Simulation summary

Compound, Symmetry, System, Functional, Remark, Result
"methylated amorphous SiO2 (a model of SiOCH), with 2.8 Si-CH3 and 1.4 OH per nm²", -, "acetic acid adsorbed, 1.45 nm² cell, gas at 10 Pa", transition-state theory on rev-vdW-DF2//r2SCAN+rVV10, "not checked against measurements; a lower, reacted state exists; one patch of a glass that a learned potential made; the slab may have a lower form", "log10(θ) at adsorption-desorption equilibrium for the intact molecule, 250 °C, reactions ignored -6.0"
CN adsorbed on Al/Ni-terminated NiAl(110) precovered with 6.4 CN per nm², -, 0.94 nm² surface supercell, rev-vdW-DF2, "the layer rearranges into a higher form than its reference, and a lower one may exist", shortest C–Al bond length between adsorbate and surface 1.97 angstrom; shortest C–Ni bond length between adsorbate and surface 2.09 angstrom; shortest N–Al bond length between adsorbate and surface 1.93 angstrom; shortest N–Ni bond length between adsorbate and surface 2.19 angstrom; adsorbate C–N bond length 1.23 angstrom
reaction MoCl* → Mo* + Cl* on Si-terminated tetragonal MoSi2(112) precovered with 7.3 Si per nm², -, 1.24 nm² surface supercell, optB88-vdW//rev-vdW-DF2, "this method puts whole depositions too far uphill; the surface itself rearranges; the layer rearranges into a higher form than its reference, and a lower one may exist; the layer rearranges into a lower form than its reference; the search may have missed a lower arrangement of the layer; the products may have a lower form, or attract", energy of reaction with all species adsorbed separately 0.24 eV
"hydroxylated (-111) surface of monoclinic ZrO2, with 4.5 bridging OH groups per nm²", -, "bis(ethylcyclopentadienyl)ruthenium adsorbed on a full inhibitor layer of acetic acid (bound by AcOH + OH* → C2H3O2* + H2O; 4.5 per nm²), 1.33 nm² surface unit cell, gas-phase pressure of 10 Pa", transition-state theory on rev-vdW-DF2//r2SCAN+rVV10, not checked against measurements; with estimated vibrations, "log10(θ) at adsorption-desorption equilibrium for the intact molecule, 250 °C, reactions ignored -7.3"
bare Ir(111), -, "C atom (bonded to 3 F, and to Ir of the surface) of intact adsorbed CF3, coverage 0.98 per nm²", r2SCAN ΔSCF on r2SCAN+rVV10 geometries, not checked against measurements, "C 1s BE shift from C with 4 bonded H neighbors in CH4 vapor (WF of the adsorbate-free surface added) 4.00 eV; initial-state component of the C 1s XPS chemical shift with respect to C coordinated by 4 H in gaseous CH4, after addition of the adsorbate-free substrate's work function 7.32 eV; relaxation contribution to the C 1s chemical shift relative to C bonded to 4 H in the free CH4 molecule, after addition of the adsorbate-free substrate's work function -3.32 eV"
wurtzite AlN with Ti on 8.33% of the cation sites and C on 8.33% of the anion sites, -, "stress-free, one quasi-random Al44Ti4C4N44 cell", r2SCAN+rVV10, -, "mean Z*⊥(Al), perpendicular to c 2.60 e; mean c-axis Born effective charge of Al 2.76 e; mean Z*⊥(Ti), perpendicular to c 2.84 e; mean c-axis Born effective charge of Ti 3.40 e; mean Z*⊥(N), perpendicular to c -2.63 e; mean c-axis Born effective charge of N -2.78 e"
hcp Ru(0001) / 4 atomic planes of bcc Ta(110) / CsCl-type NiAl(110) junction, -, "bottom/middle/top, surface cell ratio 15:12:8, ε_max = 2.5%, in-plane rotation of close-packed rows between adjacent crystals 4° (lower interface), 4° (upper interface)", RPBE, the same calculation in r2SCAN missed its lab check; an idealized interface, work of adhesion (between the lower Ru and the Ta) 4.53 J/m²; work of adhesion Wad between the Ta layer and the top NiAl layer 3.02 J m-2
GeSi3, P-4m2, "K on Ge's site, an ordered alloy", DFT (r2SCAN), "may be far off, from a poor partition", QTAIM charge of the K atom with the defect in the 0 charge state 0.70 e
chlorine incorporated on the ruthenium sublattice at the Σ5 (310) symmetric tilt grain boundary about [001] in CsCl-type RuAl, -, 1.18 solutes per nm² of boundary, PBEsol + Landauer transport, the same calculation in r2SCAN missed its lab check on pure metals' clean boundaries, "solute contribution to the specific grain boundary resistance -0.18 fΩ m²; ASR (area-specific resistance) 2.05 fΩ m²; mean electron reflectance 72.9 %; area-normalised Landauer conductance, G/A 0.3554 ×10¹⁵ S/m²"
AlN, "P63mc, #186", "wurtzite, uniaxial compression along [2-1-10], all other stress components relaxed", DFT-PBEsol, past the first instability in r2SCAN, true compressive stress at 27.6% compression 213.5 GPa; true compressive stress at 28% compression 211.5 GPa; true compressive stress at 28.5% compression 211.2 GPa; true compressive stress at 29% compression 203.1 GPa; true compressive stress at 30% compression 184.7 GPa
Nb, "Im-3m, #229", "unsupported nanowire of diameter 1.06 nm with its axis along [100], made, temperature 300 K, axial current flow, 16 atoms in the 1D unit cell", DFT (r2SCAN), "not checked against measurements; magnetic here, unlike the bulk, perhaps spuriously; another spin state competes; the k-mesh may miscount a channel", ballistic conductance Gb with EF shifted by -0.2 eV 11.6 G₀; ballistic conductance Gb with EF shifted by -0.1 eV 10.8 G₀; ballistic conductance Gb with EF shifted by +0.1 eV 11.7 G₀; ballistic conductance Gb with EF shifted by +0.2 eV 15.3 G₀
a 6-atom Ag cluster on bare α-Al2O3(0001), -, unreacted with the surface, HSE06+D3(BJ)//r2SCAN+rVV10, the same calculation in r2SCAN+rVV10 missed its lab check; the flat form isn't level, energy of the heaped or upright form less the flat-lying form 0.55 eV
V, "Im-3m, #229", "coherent (112) twin boundary, after in-plane rigid-body translation from the ideal structure, 3% compressive strain normal to the plane, including work against the constant stress", PBEsol on r2SCAN geometries, not checked against measurements, fault energy per unit area 255 mJ/m²
C, "Fd-3m, #227", "native C interstitial, charge -1, spin 1/2, about C2v symmetry, nucleus: C with 4 C at 1.56 to 1.58 Å, 2.56 Å from the atom with the most spin, mean of 2 alike", DD-PBE0 on HSE06 geometries, -, ¹³C Fermi contact term a 9.87 MHz; anisotropic ¹³C HFC A_aniso (A∥ = A_iso + 2A_aniso) 0.91 MHz; Voronoi spin population of the atom 0.008 electrons
bare Si(100) slab with p(2×2) buckled dimer rows, -, "etch step (*Si)2(*SiI)SiI → the surface without it + SiI2(g) (SiI2 leaving, with its neighbour's I; once the site has reacted with 1 I2), surface unit cell of 1.18 nm²", HSE06-D3(BJ)//r2SCAN+rVV10, r2SCAN+rVV10 missed its lab check on desorption; for the first to leave a perfect terrace, reaction energy to the separated products 6.25 eV; desorption energy (E_des) of the gas-phase product 3.11 eV
"aqueous conversion of [Co(H2O)6]²⁺ (octahedral, quartet) to [Co(H2O)5]²⁺ (trigonal bipyramidal, quartet)", -, equation balanced using liquid H2O, LC-ωPBE-D3(BJ)/SMD//B3LYP-D4 with no outer waters, not checked against measurements, standard Gibbs energy change at 25 °C 21.7 kJ/mol